Calculated properties

[r2SCAN with semicore states] amorphous In-Ga-Zn-O (In:Ga:Zn = 1:1:2), O atom (bonded to 1 Ga and 2 Zn at 1.81 to 2.05 Å), non-defective cell, melt-quench realization 3 (remark: such values missed their lab check; a learned potential made the glass): ¹⁷O quadrupole coupling C_Q (eQV_zz/h) = -3.36 MHz
[ωB97M-V//ωB97X-D3(BJ)] gaseous ZrHF3, name: trifluorohydridozirconium: Zr 4d character of the excess-electron orbital in the relaxed anion = 70 %, Zr 5s character of the excess-electron orbital in the relaxed anion = 19 %, F 2p character of the excess-electron orbital in the relaxed anion = 5 %, portion of the geometry-optimised anion's extra-electron orbital falling outside the shells occupied in the free atoms = 4 %, rms radius of the anion orbital holding the extra electron after geometry relaxation = 1.7 Å
[ωB97M-V//ωB97X-D3(BJ)] gaseous AgH, name: silver monohydride: Ag 5s character of the excess-electron orbital in the relaxed anion = 48 %, H 1s character of the excess-electron orbital in the relaxed anion = 21 %, portion of the geometry-optimised anion's extra-electron orbital falling outside the shells occupied in the free atoms = 30 %, rms radius of the anion orbital holding the extra electron after geometry relaxation = 2.6 Å
[r2SCAN+rVV10] tetragonal (P42/nmc) HfO2 with Al on 12.5% of the cation sites and compensating vacancies on 3.12% of the O sites, clamped to the polar phase's (001) plane at 0% biaxial strain, in its own lowest orientation, one quasi-random Hf28Al4O62 cell (remark: not checked against measurements; the tetragonal cell is distorted, and is tetragonal only on average): shortest edge length of the pseudo-cubic unit cell = 4.973 Å, median of the three pseudocubic lattice parameters = 5.022 Å, longest pseudocubic axis = 5.248 Å
[rev-vdW-DF2] BiBr₃ (solid), molecular crystal, sp. gr. P21/c, Z(primitive) = 4 (remark: this method missed its lab check on differences between like compounds; probably too high, as the crystal has no thermal expansion or disorder; the crystal's bond lengths may be wrong, to judge by measurements): entropy change from crystal to vapour at 298 K and a pressure of 1 bar = 192 J/(mol K)
[LDA] layered hexagonal AlN doped with 16.7 cat% Dy, held flat, zero external stress, random alloy modelled by one Al₄₀Dy₈N₄₈ SQS (remark: the same calculation in HSE06 missed its lab check; 4f levels left out): calculated band-gap energy (counting any defect levels) = 1.87 eV
[HSE] GaN, complex of a nitrogen vacancy and a silicon substitutional on gallium, spin magnetic moments of 1 and 0 μB in charge states +3 and +2, respectively, metastable in charge state +3 (remark: one charge is never the lowest (negative U); the pair isn't bound at some charges; such energies were too low in their lab check): vertical transition energy for radiative electron capture, initial charge state +3 = 2.16 eV, E_opt (vertical), hole photoionization to the valence band from charge +3 = 1.06 eV
[HSE06 + one-dimensional multiphonon theory] α-quartz SiO2 in P3221, Cr on Si's site, net spin 2 μB at charge 0 and 3 μB at charge -1 (remark: from an extrapolated curve; other routes probably dominate; depends on where the coupling is taken; such values missed their lab check badly, and real capture can be far faster): direct multiphonon electron capture cross-section at room temperature, charge state 0 = 6.1e-23 cm², direct multiphonon electron capture cross-section at 150 K, charge state 0 = 1.7e-23 cm², direct multiphonon electron capture cross-section at 450 K, charge state 0 = 2.1e-22 cm², electron trapping coefficient at room temperature via direct multiphonon emission, trap charge state 0 prior to capture = 1e-15 cm³/s, apparent activation energy for thermally activated electron capture, from σ_n(T) near 300 K, capture at charge 0 = 0.07 eV
[scalar-relativistic r2SCAN] isolated neutral Br–Pd atom pair, ΔE = E_pair − ΣE_atom, lowest electronic state identified (remark: not checked against measurements): pair potential V(r) at r = 0.7 Å = 772.3 eV, pair potential V(r) at r = 0.8 Å = 476.5 eV, pair potential V(r) at r = 0.9 Å = 293.9 eV, pair potential V(r) at r = 1 Å = 179.7 eV, pair potential V(r) at r = 1.1 Å = 110.6 eV, pair potential V(r) at r = 1.2 Å = 68.55 eV
[scalar-relativistic r2SCAN] an isolated pair of neutral Ga and Se atoms, lowest electronic state found, relative to the separate atoms (remark: not checked against measurements): pair potential V(r) at r = 0.25 Å = 10688.7 eV, pair potential V(r) at r = 0.3 Å = 7004.8 eV, pair potential V(r) at r = 0.35 Å = 4627.6 eV, pair potential V(r) at r = 0.4 Å = 3198.6 eV, pair potential V(r) at r = 0.45 Å = 2297.0 eV, pair potential V(r) at r = 0.5 Å = 1672.9 eV
[RPBE//rev-vdW-DF2] SiH₂CH₃* → SiHCH₃* + H* step on the Si-terminated IrSi(011) slab (axes b < a < c) (remark: no saddle was found on the path): energy of the highest point on the proposed path relative to the adsorbed reactant = 0.27 eV
[DD-PBE0] interstitial H in amorphous In-Ga-Zn-O with an In:Ga:Zn atomic ratio of 1:4:1, mean value over the sites (remark: a learned potential made the glass; not checked against measurements): lowest barrier for a single proton hop to another O in the +1 charge state = 0.71 eV
[HSE06 on r2SCAN geometries] amorphous In-Ga-Zn-O (In:Ga:Zn = 1:3:6), Zn atom (neighbours O at 1.94, 1.95 and 1.96 Å; H at 1.75 Å; nearest metal Ga at 2.88 Å; 1.75 Å from the defect) at interstitial H (charge 0; as H on metal; nearest metals Zn at 1.7 Å, Zn at 1.7 Å, Ga at 2.8 Å, Zn at 2.8 Å and Zn at 3.1 Å) (remark: a learned potential made the glass; the structure isn't a minimum in HSE06; this form is never the stable one in HSE06): s-projected atomic spin population (PAW sphere) = -0.005 electrons, atomic p spin population (PAW sphere) = 0.018 electrons, l = 2 spin population in the atom's PAW augmentation sphere = 0.041 electrons
[r2SCAN-D4//ωB97X-D3(BJ)] gas-phase silylation Rh(EtCp)(chd) + SiH4 → Rh(SiH3)(chd) + EtCpH, EtCpH: 1-ethylcyclopentadiene, chd: 1,3-cyclohexadiene (remark: not checked against measurements): Δ_rH(298 K) = 195.1 kJ mol⁻¹
[LAK on r2SCAN geometries] amorphous In-Ga-Zn-O (In:Ga:Zn = 10:1:1), In atom (bonded to 5 O; 2.64 Å from the defect) at interstitial H (charge +1; as a hydroxyl; nearest metals In at 2.6 Å, In at 2.7 Å, In at 2.8 Å, Ga at 3.0 Å and In at 3.2 Å) (remark: such values missed their lab check, which had only other elements; a learned potential made the glass): ¹¹⁵In nuclear quadrupole coupling constant (C_Q) = 228 MHz
[HSE] GaN(11̄00)–Si₃N₄ interface structure, Si atom (bonded to 4 N at 1.69 to 1.77 Å; 5.4 Å into the amorphous Si3N4 from the interface) in a stack (remark: one small model of the interface): IAO partial charge on Si in the ground state = 1.47 e
[HSE] Hf interstitial impurity inside a free-standing octahedral (1T) HfSe₂ monolayer (remark: such values missed their lab check): trap level E_t − E_v (2+/+) = 0.84 eV, trap depth E_c − E_t (2+/+) = 0.52 eV, position of the +2/+1 defect transition level relative to E_vac = -5.30 eV
[DD-r2SCAN] bixbyite O₃Y₂, oxygen vacancy, ground-state structure at each charge state q (remark: not checked against measurements): defect relaxation volume for q = 0 = 1.5 Å³, (dE_f/dε_∥)_min over orientations, (001) biaxial strain, tension positive, q = 0 = -23 meV/%, biaxial strain coefficient of the defect formation energy ((001) plane, tensile positive), highest value over all orientations, charge state 0 = -8 meV/%, rate of change of the formation energy with uniaxial-stress tensile strain along [110], q = 0, lowest value over orientations = -14 meV/%, strain derivative of the defect formation energy for uniaxial stress along [110] (tensile strain positive), charge state 0, maximum over defect orientations = 3 meV/%
[HSE06 on r2SCAN geometries] amorphous In-Ga-Zn-O (In:Ga:Zn = 2:1:2), O atom (bonded to 3 In; 3.49 Å from the defect) at an O vacancy holding two H (charge +2; as one H on metal and a hydroxyl; the missing O was bonded to 1 In, 1 Ga and 2 Zn; nearest metals Zn at 1.8 Å, Zn at 2.0 Å, Ga at 2.2 Å, In at 2.9 Å and Zn at 3.3 Å) (remark: such values missed their lab check; a learned potential made the glass): ¹⁷O quadrupole coupling C_Q (eQV_zz/h) = 4.41 MHz
[rev-vdW-DF2] CH₂C(O)CHNCH₂O* + O* → CH₂C(O)CHNCHO* + OH* on Cu(111) (remark: this method missed its lab check): energy barrier measured from the isolated adsorbed reactants = 0.84 eV
[PBEsol ΔSCF on r2SCAN+rVV10 geometries] hydroxyl-covered monoclinic HfO₂(1̄11) with OH densities of 2.3 nm⁻² (terminal) and 2.3 nm⁻² (bridging), surface Hf atom (bonded to 6 O, and to F of the adsorbate; 1.6 Å below the adsorbate-free surface's top heavy atom; one of 2 alike) beside intact adsorbed ClF3, areal coverage of 0.76 per square nanometer (remark: its lab check passed, but had no case like this; partly dissociated, with a bond stretched by over 18%; at best metastable, as a reacted form is lower; less sure for a transition metal in a compound): Hf 4f7/2 core-level shift with respect to the substrate line = 0.23 eV
[HSE06-D3(BJ)//r2SCAN+rVV10] clean β-Ga₂O₃(010), reaction Ga(CF3COO)3* + 3 H* (on O) → Ga vacancy holding 3 H + Ga(CF3COO)3(g) at a top Ga atom (originally bonded to 3 O), 1.37 nm² surface cell (remark: not checked against measurements; a state may be metastable; crowded by its periodic images; the surface is metastable, as it has a lower form): E_des of the etch product = 5.22 eV
[PBEsol ΔSCF on r2SCAN+rVV10 geometries] H-terminated Si₀.₅Ge₀.₅(100)-(2×1) (one H per dimer atom), O atom (in C4H12HfO4; bonded to C and Hf, and to Si of the surface) of reacted Hf(OMe)4 (inserted into a surface Ge-Si bond), areal coverage of 0.82 per square nanometer (remark: its lab check passed, but had no case like this; one random arrangement of the alloy; other products may be lower): O 1s core ionization energy (relative to the vacuum level of the surface with no adsorbate, calibrated using one experimental peak) = 537.68 eV
[RPBE//r2SCAN+rVV10] ZnO(101̄0) (wurtzite, P6_3mc, bare surface), reaction Zn(OiPr)* + iPrOH(g) → Zn(OiPr)2* + H* (on O) at a top Zn atom (originally bonded to 3 O), 1.34 nm² surface cell (remark: not checked against measurements): ligand-uptake reaction energy = -0.13 eV
[PBE0-D3(BJ) on r2SCAN+rVV10 geometries] BPSG dielectric containing three boron and two phosphorus atoms per 14 silicon atoms (represented by Si₂₈B₆P₄O₇₅), one Ar atom, site: one cell's bottleneck, ring: 7 Si, 1 B, 8 O, center to nearest atom of undisturbed glass: 1.64 Å, shortest contact: Ar–B 2.52 Å (remark: not checked against measurements; the glass is a bond-switching model): E_TS − E_gas for permeation (TS: highest point of the easiest path through the glass, gas: free-gas reference state) = 1.75 eV, overall diffusion barrier along the optimal minimum-energy path (MEP) through the glass, referenced to the lowest-energy site = 1.96 eV
[harmonic transition-state theory on r2SCAN+rVV10//rev-vdW-DF2] CH₄(a) → CH₃(a) + H(a) on IrAl(110)-Al/Ir (remark: the same calculation in rev-vdW-DF2 missed its lab check on barriers): log10 k_fwd (s⁻¹) at 200 °C = 6.0, log10 k_fwd (s⁻¹) at 300 °C = 6.8, log10 k_fwd (s⁻¹) at 400 °C = 7.4, common logarithm of the rate constant of the back reaction in s⁻¹ per site, at 300 °C and unit coverages = 6.0, log10 γ at 300 °C, γ = reaction probability per gas-surface collision = -4.7
[r2SCAN+rVV10] bare Ru(0001) slab, reaction HfCp(NMe2)3 → Hf(C5H5)(NMe2)2* + NMe2* (HfCp(NMe2)3 = (cyclopentadienyl)tris(dimethylamido)hafnium) at a full inhibitor layer of butylamine (bound by BuNH2 → C4H10N* + ½ H2; 2.5 per nm²), 1.57 nm² supercell (remark: not checked against measurements; an unconfirmed saddle; the inhibitors move aside, over an unknown barrier): apparent activation energy relative to the separated reactants = 1.39 eV, activation barrier relative to the adsorbed state = 2.27 eV, shift of the transition-state energy by the inhibitor, inhibited less uninhibited surface, each at its best site = 3.87 eV
[ωB97M-V//ωB97X-D3(BJ)] gaseous 1,3,5-C6H3F3, name: 1,3,5-trifluorobenzene (remark: the ion is at best metastable): C 2p character of the excess-electron orbital in the relaxed anion = 79 %, C 2s character of the excess-electron orbital in the relaxed anion = 7 %, F 2p character of the excess-electron orbital in the relaxed anion = 6 %, portion of the geometry-optimised anion's extra-electron orbital falling outside the shells occupied in the free atoms = 7 %, rms radius of the anion orbital holding the extra electron after geometry relaxation = 2.1 Å
[LAK on r2SCAN geometries] low-density a-InGaZnO₄ model with ρ = 4.75 g·cm⁻³, Zn atom (bonded to 4 O; 2.26 Å from the defect) at an O vacancy holding one H (charge -1; as H on metal; the missing O was bonded to 1 In, 1 Ga and 2 Zn; nearest metals Zn at 1.7 Å, Ga at 2.0 Å, Zn at 2.3 Å, In at 2.5 Å and Zn at 3.2 Å) (remark: such values missed their lab check; a learned potential made the glass; it may ionize in a larger cell; metals trap two of the electrons, and in HSE06 such forms are almost never as stable as charge +1): C_Q (e²qQ/h) of ⁶⁷Zn = 21.0 MHz
[GGA-PBEsol] WC in P-6m2, WC-type structure, in tension along [10-10], other stresses relaxed (remark: the same calculation in r2SCAN missed its lab check): theoretical tensile strength, taken at the first true-stress peak = 79.3 GPa
[transition-state theory on optB88-vdW//r2SCAN+rVV10] Cu2O(100) with 5.6 bridging OH per nm² (a model of copper's native oxide), HfCl4 adsorbed on a full inhibitor layer of bis(dimethylamino)dimethylsilane (bound by SiMe2(NMe2)2 + H* → SiC4H12N* + C2H7N; 1.4 per nm²), 1.43 nm² cell (remark: not checked against measurements; with estimated vibrations): activation energy for molecular desorption from the Arrhenius equation at 250 °C = 1.45 eV, log10 of the molecular desorption rate constant in s⁻¹ at 150 °C = 0.3, log10 of the molecular desorption rate constant in s⁻¹ at 250 °C = 3.6, log10 of the molecular desorption rate constant in s⁻¹ at 350 °C = 5.8
[r2SCAN+rVV10] acetylacetone (enol) adsorbed on bare InP(110), coverage 0.68 per nm², intact: shortest O_ads–In_surf bond distance = 2.31 Å, largest change in d(C–O) from the free to the adsorbed molecule = 0.020 Å, largest change in d(O–H) from the free to the adsorbed molecule = -0.016 Å, largest change in C-C bond length on adsorption = -0.016 Å